Crystal; Space group; System; Theory; Remark; Result
Ca3PdAs4 (calcium palladium arsenide); Immm, orthorhombic; -; DFT (PBEsol); -; formation energy -0.89 eV/atom
RbK2Cu3As2 (rubidium potassium copper arsenide); R-3m, rhombohedral; -; DD-RSH-CAM; -; calculated band gap 2.60 eV
CaInI3; Cmcm; -; evGW0@PBEsol; -; calculated smallest direct gap 4.518 eV
Cu2HgGeSe3Te; Cm, monoclinic; -; PET-OMAD-S (machine-learned potential); -; "shear modulus (Hill average) 20.09 GPa; Young's modulus (Hill average) 54.14 GPa; highest zone-centre vibration of the computed cell 247.6 cm⁻¹; Poisson's ratio (Hill average) 0.347; longitudinal speed of sound in a polycrystal 3.604 km/s; transverse speed of sound in a polycrystal 1.743 km/s"
TiVN (titanium vanadium nitride); P4/nmm, tetragonal; -; HSE06 hybrid DFT; -; volume 10.8 Å³/atom
SrZnAsH; P3m1, trigonal; -; r2SCAN meta-GGA; -; calculated band gap 1.67 eV
CdZnSn intermetallic; P6_3mc, hexagonal; -; MS1; doubtful: it includes the strain energy of another functional's geometry; formation energy 0.09 eV/atom
ZnO2 (zinc oxide); Pa-3, cubic; under biaxial strain of -4.5% in the (001) plane, other dimensions fixed; r2SCAN meta-GGA; -; "energy relative to the unstrained cell 53.57 meV/atom; mean in-plane stress, positive in tension -22.30 GPa"
TaNbSi (tantalum niobium silicide); Fmmm, orthorhombic; -; DFT-LDA; -; calculated band gap 0.00 eV
BaZnOSe; P6_3mc, hexagonal; -; r2SCAN meta-GGA; -; calculated smallest direct gap 2.520 eV
Li3BiTe4 (lithium bismuth telluride); Cmmm, orthorhombic; -; TM; doubtful: it includes the strain energy of another functional's geometry; formation energy -0.56 eV/atom
Mg2Cd4Se5Te; P3m1, trigonal; -; vdW-DF; -; calculated band gap 0.33 eV
In3GaSbPAs2; Cm; -; DFT (PBEsol); without LO-TO splitting; highest zone-center phonon 308 cm-1
Hg3Ga3SbAs2Te3; Cm; -; HSE06 hybrid DFT; doubtful: it includes the strain energy of another functional's geometry; energy of mixing from HgGaSbTe and HgGaAsTe in the R3m structure -0.983 meV/atom
SrCuZn2In intermetallic; Imm2, orthorhombic; fixed SrAgZn2In cell; r2SCAN+SOC; -; density of states within about 0.2 eV of the Fermi level 0.535 states/eV per atom
V4Rh; I4/m; -; SevenNet-l3i5 (machine-learned potential); -; lowest optical phonon at the zone centre (negative if imaginary) 91.87 cm⁻¹